ZrMoSi (Pnma), (001) surface, 16.3 Å film / LDA / work function Φ 4.30 eV